DFT results

crystal, space group, system, theory, remark, electron effective mass [electron masses]
Ca4Bi4O8IBr2Cl, P1, -, DFT (PBEsol), -, 0.66
monoclinic Sn2PtS4Se2, Cm, -, r2SCAN+D3(BJ), -, 0.77
rhombohedral CsAcSSe, R3m, -, DFT (PBEsol), -, 0.55
tetragonal InBN2, I-42d, -, LAK, -, 0.33
orthorhombic CuAgZnBr4, P222, -, BLYP+U, -, 0.29
orthorhombic gallium sesquisulfide, Cmc21, "isolated sheet, 2 layers", r2SCAN+D3(BJ), doubtful, 0.43
monoclinic SnGeSTe, Pm, "isolated sheet, 2 layers", HISS, -, 0.19
Hf3TiS5Se3, Cm, -, DFT (LDA), doubtful: the gap is so narrow that the bands may be inverted, 0.61